Calculated properties

V3W (space group No. 225), (110) surface plane, 10.6 Å film by r²SCAN+SOC -> density of states within about 0.2 eV of the Fermi energy 1.261 states/eV per atom
CoCu2O2S2Sr2 (space group No. 139), (100) surface plane, 5.7 Å film by DFT-PBEsol -> density of states within about 0.2 eV of the Fermi energy 0.330 states/eV per atom, spin polarisation of the electronic states near the Fermi level -49.91 %, largest local magnetic moment (spin contribution) 1.929 μ_B
Ti3Ir2NiInAl2 (space group Amm2) by r²SCAN+rVV10 -> density of states within about 0.2 eV of the Fermi energy 0.244 states/eV per atom
Mo2Pt5Rh2 (space group No. 12), (100) surface plane, 8.2 Å film by DFT (LDA) -> density of states within about 0.2 eV of the Fermi energy 1.018 states/eV per atom
MoTa3 (space group No. 11), (010) surface plane, 4.6 Å film by BEEF-vdW -> density of states within about 0.2 eV of the Fermi energy 1.313 states/eV per atom
Bi2CaRh (space group No. 129) by DFT-r2SCAN -> density of states within about 0.2 eV of the Fermi energy 0.675 states/eV per atom
As2Pd7Zr (space group No. 139), (100) surface plane, 4.0 Å film by DFT-r2SCAN (remark: doubtful) -> density of states within about 0.2 eV of the Fermi energy 0.513 states/eV per atom
MgTiZr2 (space group No. 123) by DFT-r2SCAN -> density of states within about 0.2 eV of the Fermi energy 0.855 states/eV per atom
Co2NbV (space group No. 123), (110) surface plane, 3.9 Å film by DFT-PBEsol (remark: doubtful) -> density of states within about 0.2 eV of the Fermi energy 1.289 states/eV per atom, largest local magnetic moment (spin contribution) 0.000 μ_B
LiMgPdSn (space group No. 216), (110) surface plane, 6.8 Å film by DFT-PBEsol -> density of states within about 0.2 eV of the Fermi energy 0.400 states/eV per atom
BaCa3Sr2 (space group No. 123), (110) surface plane, 9.7 Å film by DFT-PBEsol -> density of states within about 0.2 eV of the Fermi energy 1.477 states/eV per atom
Ni3Sr2, (100) film, about 8 Å thick, with Ba for the outermost Sr by DFT-r2SCAN (remark: doubtful: the cell isn't fully relaxed) -> density of states within about 0.2 eV of the Fermi energy 0.663 states/eV per atom, spin polarisation of the electronic states near the Fermi level -61.24 %, largest local magnetic moment (spin contribution) 0.397 μ_B
AlNbTi (space group No. 194) by WC -> density of states within about 0.2 eV of the Fermi energy 0.461 states/eV per atom
AlCaMgPt2 (space group No. 119), (100) surface plane, 12.3 Å film by rev-vdW-DF2 -> density of states within about 0.2 eV of the Fermi energy 0.388 states/eV per atom
Mg4Cu2Zn (space group R-3m), (0001) surface, 7.0 Å film by N12 (remark: doubtful) -> density of states within about 0.2 eV of the Fermi energy 0.370 states/eV per atom
MoTa7 (space group No. 166) by DFT-HSE06 -> density of states within about 0.2 eV of the Fermi energy 0.912 states/eV per atom
Mg4Sn3 (space group No. 71), (100) surface plane, 6.5 Å film by DFT-PBEsol -> density of states within about 0.2 eV of the Fermi energy 0.443 states/eV per atom
Sc3SeTe (space group No. 11) by DFT (LDA) -> density of states within about 0.2 eV of the Fermi energy 0.968 states/eV per atom
YNi2Al2 (space group I4/mmm), (100) surface, 7.9 Å film by vdW-DF3-opt1 (remark: doubtful) -> density of states within about 0.2 eV of the Fermi energy 0.683 states/eV per atom
BiHfMg (space group No. 129) by r²SCAN+SOC -> density of states within about 0.2 eV of the Fermi energy 0.356 states/eV per atom
MnNi3 (space group No. 139), (100) surface plane, 8.8 Å film by DFT-r2SCAN -> density of states within about 0.2 eV of the Fermi energy 0.688 states/eV per atom, spin polarisation of the electronic states near the Fermi level -68.75 %, largest local magnetic moment (spin contribution) 4.086 μ_B
Hf5In3 (space group No. 123), (110) surface plane, 10.9 Å film by r²SCAN+D3(BJ) -> density of states within about 0.2 eV of the Fermi energy 0.936 states/eV per atom
GeRu3Si2 (space group No. 123), (110) surface plane, 6.2 Å film by DFT (LDA) -> density of states within about 0.2 eV of the Fermi energy 0.687 states/eV per atom
Al2LaPdPt (space group No. 129) by r²SCAN+SOC -> density of states within about 0.2 eV of the Fermi energy 0.660 states/eV per atom
AgMg6Pt2 (space group No. 164), (10-10) surface plane, 11.9 Å film by DFT-HSE06 -> density of states within about 0.2 eV of the Fermi energy 0.309 states/eV per atom
Ga2LaPdSi (space group No. 44), (100) surface plane, 6.3 Å film by r²SCAN+SOC -> density of states within about 0.2 eV of the Fermi energy 0.623 states/eV per atom
AlMnTe4 (space group No. 10) by rev-vdW-DF2 -> density of states within about 0.2 eV of the Fermi energy 0.498 states/eV per atom, spin polarisation of the electronic states near the Fermi level 11.21 %, largest local magnetic moment (spin contribution) 2.901 μ_B
CrMo4V8 (space group No. 12), (100) surface plane, 8.5 Å film by r²SCAN+rVV10 -> density of states within about 0.2 eV of the Fermi energy 0.975 states/eV per atom
monoclinic Bi2Rh, (010) surface plane, 10.2 Å film by DFT-HSE06 -> density of states within about 0.2 eV of the Fermi energy 0.334 states/eV per atom
Hf2ScZr4 (space group No. 166), (11-20) surface plane, 4.8 Å film by DFT-PBEsol -> density of states within about 0.2 eV of the Fermi energy 1.321 states/eV per atom
PdAgSn4 (space group P4/mmm), (101) surface, 11.4 Å film by rev-vdW-DF2 (remark: doubtful) -> density of states within about 0.2 eV of the Fermi energy 0.460 states/eV per atom
AsHfOs (space group No. 189), (10-10) surface plane, 5.6 Å film by DFT-PBEsol -> density of states within about 0.2 eV of the Fermi energy 0.636 states/eV per atom